DFT results

Compound; Space group; System; Functional; Result; measured
tetragonal MgGeP₂ (magnesium germanium phosphide); No. 115; -0.5% uniaxial strain along [100]; HSE03; "calculated minimum vertical band gap 0.893 eV; energy difference ΔE with respect to the unstrained lattice 0.207 meV/atom; σ_uniaxial (tensile > 0) -0.589 GPa"; unstrained MgGeP2 (sphalerite, F-43m): band gap 2.0 eV
cubic K₂HfTeO₆; No. 225; +1.2% uniaxial strain along [001]; r2SCAN-L; calculated minimum vertical band gap 2.604 eV; -